Within DFT-r2SCAN, hcp Ca(0001) surface (No. 194) (9.6 Å thin film) (remark: doubtful) is found to have a N(E) within ~0.2 eV of EF of 1.431 states/eV per atom. Within DFT-HSE06, BiAuSr(110) surface (No. 216) (12.5 Å thin film) is found to have a calculated electronic band gap of 0.44 eV. Within DFT-r2SCAN, SnAuPd3 (No. 15) is found to have a unit cell dimension a of 4.765 Å, a unit-cell edge length b of 14.87 Å, a c of 4.779 Å, a crystal density of 12.85 g/cc, a mean nearest-neighbour distance of 2.770 Å and a β (conventional cell) of 104.2 degrees. Y6NiSn2 (P-62m) was studied in TM, where its N(E) within ~0.4 eV of EF equals 1.332 states/eV per atom. Within DFT-r2SCAN, CrPt5 (Cmmm) is found to have a net magnetization of 0.56 Bohr magnetons per atom. Within r2SCAN+D3(BJ), W replacing Zr in Ga4ZrSc (No. 216) (1 of 4 replaced) is found to have a N(E) within ~0.4 eV of EF of 0.338 states/eV per atom. Within DFT-r2SCAN, Fe replacing Co in CoRu3Sc2 (No. 166) (1 of 4 replaced) is found to have a ΔE_sub of 0.04 eV. Ag replacing Sr in tetragonal HfSrO3 (No. 140) (1 of 6 replaced) was studied in SCAN+rVV10, where its total spin magnetic moment of the cell equals 1 μ_B and its max. atomic spin moment ms equals 0.158 μ_B. Within MVS, a (001) film of Ba2PdGa2 (about 11 Å thick (on the ordered crystal's own axes), with Cd for the outermost Ga) (remark: doubtful: the run may have ended in a false, metastable or unconverged electronic or spin state) is found to have a N(E) within ~0.2 eV of EF of 0.771 states/eV per atom. Within TPSS, a neutral Ga-on-Al antisite defect (site 3 of 3) in Al5GaAs6 (No. 25) (supercell size: 24 atoms, reference: pure elements) (remark: doubtful: it includes the strain energy of another functional's geometry) is found to have a ΔEf of 0.32 eV. Al3Fe3Mn2 (No. 71) was studied in MACE-MPA-0 (machine-learned potential), where its heat of formation equals -0.24 eV/atom. InPdRhY(110) surface (No. 216) (9.4 Å thin film) was studied in DFT-r2SCAN, where its mean nearest-neighbour distance equals 2.771 Å, its geometric slab thickness excluding atomic radii equals 7.273 Å and its shortest interatomic contact equals 2.680 Å. Pd8MnV2(100) surface (No. 12) (13.2 Å thin film) was studied in DFT-PBEsol (remark: doubtful), where its work function φ equals 4.21 eV. Within r2SCAN+D3(BJ)-ATM, a neutral Li-site vacancy in NbSc2LiN4 (No. 42) (supercell size: 32 atoms, reference: pure elements) is found to have a ΔEf of 3.86 eV. Within HSE03+SOC, CuAuSeS3 (No. 11) is found to have a calculated electronic band gap of 1.07 eV. A neutral Pd-site vacancy (8-fold site) in Sn4InPd3Sr2 (No. 115) (cell size N_atoms = 30) was studied in DFT-PBEsol, where its N(E) within ~0.4 eV of EF equals 0.435 states/eV per atom.